Computed values

HSE06 hybrid DFT gives orthorhombic Sr2LaCoO5 (Pmma) a calculated bandgap of 2.57 eV.